First-principles data

crystal & symmetry & system & method & remark & result \\
\hline
single Na atom on freestanding 1H-WS$_{2}$ monolayer with two adjacent S column vacancies (four S atoms missing) & - & - & HSE06+rVV10 on r2SCAN+rVV10 geometries & the same calculation in r2SCAN+rVV10 missed its lab check & binding energy (at its deepest site, against the free atom, positive if bound) 2.61 eV; energy relative to the free atom (at the transition state for passing through) 2.10 eV; energy relative to an adatom on the pristine sheet (at its deepest site) -1.65 eV; energy relative to an adatom on the pristine sheet (at the transition state for passing through) 3.06 eV \\
clean Si(001)-2x1, rebonded SB-stepped & - & reaction SiHCl3(g) → SiCl3* + H* (dissociative adsorption) at two neighbouring rebonded atoms at a step's foot (bare Si and bare Si), 4.73 nm² cell & r2SCAN+rVV10 & not checked against measurements; the steps were kept buckled, though a level form with spins is lower in some methods & adsorption energy before reaction (negative if bound) -0.47 eV \\
Ir & #225 & in tension along [210], other stresses relaxed & PBEsol & not checked against measurements; in r2SCAN an instability sets in before the peak & engineering tensile strain at the peak stress 10 % \\
amorphous TiO$_{2}$ surface with an OH density of 4.1 nm⁻² & - & methoxo(methyl)bis(methylcyclopentadienyl)hafnium adsorbed, 1.46 nm² cell, gas at 10 Pa & transition-state theory on ωB97M-V//r2SCAN+rVV10 & not checked against measurements; one patch of a glass that a learned potential made & log10 of the equilibrium fractional coverage by the intact molecule, ignoring reactions (250 °C) -2.4 \\
surface reaction cyclo[CH(SiH)CHCHCHCH](ads) → cyclo[CH(Si)CHCHCHCH](ads) + H(ads) on ScSi(010) with Sc/Si termination (cell with c < a < b) & - & - & harmonic transition-state theory on r2SCAN+rVV10//rev-vdW-DF2 & the same calculation in rev-vdW-DF2 missed its lab check on barriers; the program warned about an electronic state & log10 of the forward rate constant in s⁻¹ (200 °C) 8.7; log10 of the forward rate constant in s⁻¹ (300 °C) 9.6; log10 of the forward rate constant in s⁻¹ (400 °C) 10.2 \\
MnP-type NiSi & - & Li on the Ni site & PBEsol & not checked against measurements & lowest principal value of the elastic dipole (positive if it expands the crystal) 2.2 eV; middle principal value of the elastic dipole (positive if it expands the crystal) 3.1 eV; highest principal value of the elastic dipole (positive if it expands the crystal) 3.2 eV \\
BPSG dielectric containing three boron and two phosphorus atoms per 14 silicon atoms (represented by Si$_{28}$B$_{6}$P$_{4}$O$_{75}$) & - & one Cl2 molecule & transition-state theory on r2SCAN on r2SCAN+rVV10 geometries & not checked against measurements; the glass is a bond-switching model; may hold only below about 10^5 Pa; uncertain by an order of magnitude or more; a real film may be far more permeable; in some cells a lower path may be missing & log10 of the permeability in mol/(m s Pa) (dilute gas, 25 °C, median over 5 cells) -49.0 \\
surface dissociation step O$_{2}$(ad) → 2 O(ad) on ruthenium(0001) with a pre-existing oxygen coverage of 5.9 atoms per nm² & - & 1.02 nm² cell & RPBE//rev-vdW-DF2 & no saddle, as the path falls straight to the products & energy of the proposed path's top above the adsorbed reactant 0.01 eV; energy of the proposed path's top above the separately adsorbed products 2.66 eV \\
gas-phase reaction Si(OCH3)3(CH2CH2CH3) + HOSiH2OSiH2OH → Si(OCH3)2(CH2CH2CH3)(OSiH2OSiH2OH) + CH3OH & - & second reactant: a molecular model of a pair of neighbouring silanols; surface modeled: silica & ωB97X-D3(BJ) & - & H-O Mayer bond order (longer reacting bond in the second reactant) 0.93 \\
a 5-layer stack of BN in Ab Ca Ac Ca Ab stacking & - & sites lettered from the bottom, anions in capitals & optB86b-vdW & not checked against measurements & mean electrostatic potential at layer 2's atoms minus layer 1's (from the bottom) -114.4 mV; mean electrostatic potential at layer 3's atoms minus layer 2's (from the bottom) -1.0 mV; mean electrostatic potential at layer 4's atoms minus layer 3's (from the bottom) 1.0 mV; mean electrostatic potential at layer 5's atoms minus layer 4's (from the bottom) 114.4 mV \\
methanol adsorbed on clean InP(110) & - & coverage 0.68 per nm², intact & rev-vdW-DF2//r2SCAN+rVV10 & the same calculation in r2SCAN+rVV10 missed its lab check & adsorption energy (negative if bound) -0.87 eV \\
gas-phase protolysis WH2Cp2 + HI → WHCp2I + H2 & - & - & transition-state theory with Eckart tunneling on ωB97M-V//ωB97X-D3(BJ) & this method missed its lab check on rates & log10 of the reaction probability per collision (100 °C, high-pressure limit) -15.6; log10 of the reaction probability per collision (200 °C, high-pressure limit) -13.1; log10 of the reaction probability per collision (300 °C, high-pressure limit) -11.4; log10 of the reaction probability per collision (400 °C, high-pressure limit) -10.2 \\
alpha-quartz SiO2 & P3221 & B on Si's site next to P on Si's site, charge 0, C1 symmetry, local vibrational mode: the 3rd highest of 6, mainly a stretch of O-P & r²SCAN & - & share of the mode's kinetic energy (on an O 1.46 Å from the defect's P) 0.45; share of the mode's kinetic energy (on the defect's P) 0.34; share of the mode's kinetic energy (on the defect's B) 0.06; share of the mode's kinetic energy (on an O 1.38 Å from the defect's B) 0.06; angle of the motion from the c axis (for the defect's P) 71 degrees \\
4H-SiC & P63mc & O on C's site next to interstitial O, 4H polytype, charge 0, on the C site with 4 Si at 1.89 Å & r²SCAN & such values missed their lab check & initial-state C 1s binding-energy shift from the perfect crystal (mean over 4 atoms 3.0 Å from the defect's centre) 0.35 eV; initial-state C 1s binding-energy shift from the perfect crystal (mean over 8 atoms 3.2 Å from the defect's centre) -0.25 eV \\
gas-phase reaction SnCl3(OiPr) → SnCl3 + OiPr & - & - & a collision-limit estimate on PBE0-D3(BJ) & not checked against measurements & log10 of an upper bound on the high-pressure rate constant in s⁻¹ (200 °C) -12.5; log10 of an upper bound on the high-pressure rate constant in s⁻¹ (300 °C) -6.9; log10 of an upper bound on the high-pressure rate constant in s⁻¹ (400 °C) -3.0 \\
Zn_Sn in a puckered SnS single layer without substrate & - & - & rev-vdW-DF2 & one charge is never the lowest in HSE06 (negative U); such values missed their lab check & transition level above valence band (0/-1) 1.77 eV; transition level below conduction band (0/-1) -0.26 eV; transition level relative to the vacuum level (0/-1) -3.02 eV; transition level above valence band (-1/-2) 1.80 eV; transition level below conduction band (-1/-2) -0.29 eV; transition level relative to the vacuum level (-1/-2) -2.99 eV \\
gas-phase reaction HfCl3(NH2) → HfCl2(NH2) + Cl & - & - & a collision-limit estimate on PBE0-D3(BJ) & not checked against measurements & log10 of an upper bound on the high-pressure rate constant in s⁻¹ (200 °C) -39.1; log10 of an upper bound on the high-pressure rate constant in s⁻¹ (300 °C) -29.4; log10 of an upper bound on the high-pressure rate constant in s⁻¹ (400 °C) -22.6 \\
post-reactive complex for BBr$_{3}$ + Zn(C$_{2}$H$_{5}$)$_{2}$ → BBr$_{2}$CH$_{2}$CH$_{3}$ + Zn(C$_{2}$H$_{5}$)Br (ligand exchange, gas phase) & - & singlet & PBE0-D3(BJ)//ωB97X-D3(BJ) & not checked against measurements & enthalpy at 298 K relative to the separated reactants -175.4 kJ/mol \\
solution-phase equilibrium [TeOF$_{4}$(OH)]⁻ ⇄ [TeO$_{2}$F$_{4}$]²⁻ + H⁺ (solvent: water) & - & - & ωB97M-V/C-PCM//B3LYP-D4 with no outer waters and a literature proton hydration energy & the same calculation in ωB97M-V/SMD missed its lab check & pKa at 25 °C 8.4 \\
reaction MoO2(acac)2(g) + 4/3 AlH3(N(CH3)3)(g) → Mo(s) + 4/3 AlH2(acac)(g) + 4/3 N(CH3)3(g) + 10/3 CO(g) + 3 H2(g) & - & acac: acetylacetonate & rev-vdW-DF2 & this method missed its lab check, putting depositions too far uphill & electronic reaction energy 4.57 eV; reaction free energy with each gas at 1 bar (200 °C) -0.77 eV; reaction free energy with each gas at 1 bar (300 °C) -1.72 eV; reaction free energy with each gas at 1 bar (400 °C) -2.67 eV \\
dissociation of WCl$_{5}$* into WCl$_{4}$* and Cl* on the Si-terminated (112) surface of tetragonal WSi$_{2}$ precovered with 14.5 Si/nm² & - & 1.24 nm² cell & harmonic transition-state theory on RPBE//rev-vdW-DF2 & the surface itself rearranges; an adsorbed state may be short-lived; the search may have missed a lower arrangement of the layer & log10 of the backward rate constant in s⁻¹ (300 °C, per site at unit coverages) 2.4 \\
β-Si$_{3}$N$_{4}$(0001) terminated with 6.0 NH$_{2}$ and 6.0 NH groups per nm² & - & reaction N-TaCl4* + NH3 → N-TaCl3(NH2)* + HCl (co-reactant's ligand exchange; following N-H* + TaCl5 → N-TaCl4* + HCl; the grafted Ta is bonded to one N of the surface; one surface proton has also moved), 1.50 nm² cell & ωB97M-V//r2SCAN+rVV10 & not checked against measurements; other bonds change too & reaction energy (from the separated reactants to the separated products) 0.90 eV; reaction energy (from the separated reactants to the adsorbed products, before desorption) 0.15 eV; desorption energy of the gaseous product 0.75 eV \\
Cu at the Σ3 symmetric tilt boundary with (112) boundary plane and [1-10] tilt axis in fcc Rh & - & one solute atom per 0.71 nm² & r²SCAN & this method missed its lab check & segregation energy from a substitutional site in bulk Rh (negative if bound) (most stable site) -0.15 eV \\
the aqueous equilibrium [Ru(NH3)5(H2O)]²⁺ ⇌ [Ru(NH3)5(OH)]⁺ + H⁺ & - & - & PBE0-D3(BJ)/SMD//B3LYP-D4 with no outer waters and a literature proton hydration energy & the same calculation in ωB97M-V/SMD missed its lab check; the method's mean absolute error on like measurements is 4.1 log units & pKa at 25 °C 16.8 \\